Simulation summary

DFT (r2SCAN) gives Ca2TeSe2 [I4/mmm] a formation energy of -1.61 eV/atom.
r2SCAN+D4 gives C₆H₄N₂O₄ [P2₁/c] (P = 4.5 GPa) a mean electron effective mass of 2.16 m_e.
MACE-MPA-0 (machine-learned potential) predicts that Sn₃ZrO [Pm3̄m] has a formation energy of -0.53 eV/atom.
DFT (LDA) gives Ni₃GeSi₂ [Pmm2] a volume of 11.4 Å³/atom.
hybrid DFT (HSE06) predicts that In₂CO [R3̄m] has a density of states within about 0.2 eV of the Fermi level of 0.069 states/eV per atom.
MACE-MPA-0 (machine-learned potential) predicts that YbH₄As₂ [I4₁/amd] has a formation energy of -0.24 eV/atom.
DFT-PBEsol predicts that Na5AgAs2S8 [Pm] (remark: doubtful) has a mean electron effective mass of 0.38 m_e.
MACE-MPA-0 (machine-learned potential) gives Mn₆B₂Si [Immm] a lowest optical phonon at the zone centre (negative if imaginary) of 95.71 cm⁻¹.
EAM (force field) gives TaTiW2 [Pm-3m] a transverse speed of sound in a polycrystal of 2.597 km/s and an elastic Debye temperature of 337.9 K.
PET-MAD-S 1.6 (machine-learned potential) gives Se [Pm-3m] a shear modulus (Hill average) of 17.25 GPa, a Young's modulus (Hill average) of 47.98 GPa, a Poisson's ratio (Hill average) of 0.391, a longitudinal speed of sound in a polycrystal of 4.049 km/s, a transverse speed of sound in a polycrystal of 1.714 km/s and an elastic Debye temperature of 204.9 K. Experimentally, Se (amorphous) has a Young's modulus of 10 GPa, a Poisson's ratio of 0.322 (293 K), a longitudinal speed of sound of 1.83 km/s and a transverse speed of sound of 0.96 km/s (290 K). Experimentally, Se (trigonal gray, P3121) has a shear modulus of 6.6 GPa (polycrystal). Experimentally, Se (trigonal, P3121) has a Debye temperature of 151 K (measured at about half the Debye temperature).
hybrid DFT (HSE06) predicts that Ruddlesden-Popper Sr2TiO4 [I4/mmm] (+4.5% shear strain between [110] and [001]) (remark: doubtful) has a mean electron effective mass of 0.61 m_e.
DFT-PBEsol gives Hg₃Pb₂S₂Te₃ [Cm] a calculated smallest direct gap of 0.631 eV.
MACE-MPA-0 (machine-learned potential) gives Ti6CSb [R-3] an elastic constant C44 of 49.91 GPa, a Poisson's ratio (Hill average) of 0.303, a longitudinal speed of sound in a polycrystal of 6.133 km/s, a transverse speed of sound in a polycrystal of 3.261 km/s and an elastic Debye temperature of 429.8 K.
DFT (r2SCAN) gives HfTi2Te6 [P-31m] (P-31m order with 67% unlike pairs) a calculated band gap of 0.00 eV.
DFT-PBEsol predicts that TiCoNi₂Ge₂ [P4mm] has a lowest optical phonon at the zone centre (negative if imaginary) of 98.69 cm⁻¹.
EAM (force field) gives FeNi8Cu2 [C2/m] a lowest optical phonon at the zone centre (negative if imaginary) of 130.6 cm⁻¹.